formula	case	method	remark	common logarithm of the desorption rate coefficient k_des in s⁻¹ at 200 °C	common logarithm of the desorption rate coefficient k_des in s⁻¹ at 300 °C	common logarithm of the desorption rate coefficient k_des in s⁻¹ at 400 °C
CH2NH adsorbate on NiSi2(111), Si-terminated	-	detailed balance with unit sticking on rev-vdW-DF2	this method missed its lab check on binding energies	3.0	5.5	7.2
cyclo[CH2CH2CH2CH2CH2] adsorbed on Si-terminated ZrSi2(021) (axes c < a < b)	-	detailed balance with unit sticking on r2SCAN+rVV10//rev-vdW-DF2	the same calculation in rev-vdW-DF2 missed its lab check on binding energies	11.8	12.5	12.9
AlHCl2 adsorbed on the Al-terminated θ-CuAl2(001) surface	-	detailed balance with unit sticking on RPBE//rev-vdW-DF2	the same calculation in rev-vdW-DF2 missed its lab check on binding energies	5.2	7.1	8.5
cyclo[C(CH2CH3)CH2CH2CH2CH] adsorbed on Ni/Si-terminated NiSi(111)	-	detailed balance with unit sticking on r2SCAN+rVV10//rev-vdW-DF2	the same calculation in rev-vdW-DF2 missed its lab check on binding energies	-0.2	3.1	5.4
ScCp3 adsorbed on Sc/Si-terminated ScSi(010) (axes c < a < b)	-	detailed balance with unit sticking on optB88-vdW//rev-vdW-DF2	the same calculation in rev-vdW-DF2 missed its lab check on binding energies	-0.6	2.5	4.6
SiBr3N(CH3)2/MoSi2(10-11) (hexagonal phase, Si termination)	-	detailed balance with unit sticking on rev-vdW-DF2	this method missed its lab check on binding energies	11.0	12.2	13.0
AlCl3 adsorbed on Mo(111)	-	detailed balance with unit sticking on rev-vdW-DF2	this method missed its lab check on binding energies	-24.2	-17.1	-12.1
SiH3OC(CH3)(CHC(CH3)(O)) on the (211) surface of rhodium	-	detailed balance with unit sticking on RPBE//rev-vdW-DF2	the same calculation in rev-vdW-DF2 missed its lab check on binding energies; a lower, chelated state may have been missed	12.0	13.1	13.9
Al(Me-amd)Cl2 adsorbed on Al-terminated RuAl(100)	Me-amd: N,N'-dimethylacetamidinate	detailed balance with unit sticking on optB88-vdW//rev-vdW-DF2	the same calculation in rev-vdW-DF2 missed its lab check on binding energies	-5.0	-0.6	2.4
CH3C(CH3)O adsorbed on the W(110) surface	-	detailed balance with unit sticking on rev-vdW-DF2	this method missed its lab check on binding energies	-2.2	1.3	3.8
SiH3N(C(CH3)(NCH(CH3)2))(CH(CH3)2) adsorbed on Ni-terminated δ-Ni2Si(100) (axes b < a < c)	-	detailed balance with unit sticking on optB88-vdW//rev-vdW-DF2	the same calculation in rev-vdW-DF2 missed its lab check on binding energies	-9.0	-4.0	-0.4
cyclic CH2CH2CH2CH2CH2 adsorbed on the Ir(211) surface	-	detailed balance with unit sticking on r2SCAN+rVV10//rev-vdW-DF2	the same calculation in rev-vdW-DF2 missed its lab check on binding energies	6.0	7.7	8.9
N2 adsorbed on the Ru(10-15) surface	-	detailed balance with unit sticking on rev-vdW-DF2	this method missed its lab check on binding energies	5.8	7.7	9.0
Ti(N(CH3)2)4 adsorbed on Si-terminated C54-TiSi2(111)	-	detailed balance with unit sticking on optB88-vdW//rev-vdW-DF2	the same calculation in rev-vdW-DF2 missed its lab check on binding energies	2.8	6.2	8.6
SiHI3 adsorbate on Mo3Si(110), Si-terminated	-	detailed balance with unit sticking on RPBE//rev-vdW-DF2	the same calculation in rev-vdW-DF2 missed its lab check on binding energies	10.4	11.5	12.3
SiCl4/RuSi(110) (CsCl-type, Ru/Si-terminated)	-	detailed balance with unit sticking on rev-vdW-DF2	this method missed its lab check on binding energies	11.8	12.4	12.8
Ti(C6H6)2 adsorbed on N/Ti-terminated TiN(100)	-	detailed balance with unit sticking on r2SCAN+rVV10//rev-vdW-DF2	the same calculation in rev-vdW-DF2 missed its lab check on binding energies	5.2	7.2	8.5
cyclo[C(CH2CH3)CH2CH2CH2CH]* on Al/Ir-terminated IrAl(110)	-	detailed balance with unit sticking on rev-vdW-DF2	this method missed its lab check on binding energies	5.5	7.7	9.2
MoF6 adsorbate on Mo5Si3(110), Si-terminated	-	detailed balance with unit sticking on optB88-vdW//rev-vdW-DF2	the same calculation in rev-vdW-DF2 missed its lab check on binding energies	-2.7	0.4	2.5
adsorbed Al(CH3CH(CH2)CH3)Br2 on γ-TiAl(110) with Al termination	-	detailed balance with unit sticking on rev-vdW-DF2	this method missed its lab check on binding energies	-2.2	1.3	3.7
SiF3CH3* on the Si-terminated RhSi(011) surface (MnP structure type, axes b < a < c)	-	detailed balance with unit sticking on optB88-vdW//rev-vdW-DF2	the same calculation in rev-vdW-DF2 missed its lab check on binding energies	11.5	12.1	12.5
Si2Cl6 adsorbate on the Si termination of TiSi(210) (axis convention b < c < a)	-	detailed balance with unit sticking on r2SCAN+rVV10//rev-vdW-DF2	the same calculation in rev-vdW-DF2 missed its lab check on binding energies	7.5	9.1	10.2
SiCl3F adsorbate on CoSi2(111), Si-terminated	-	detailed balance with unit sticking on rev-vdW-DF2	this method missed its lab check on binding energies	12.6	13.1	13.4
SiH3OC(CH3)(CHC(CH3)(O)) on CoSi(100), mixed Co/Si termination	-	detailed balance with unit sticking on rev-vdW-DF2	this method missed its lab check on binding energies; a lower, chelated state may have been missed	-10.8	-5.4	-1.7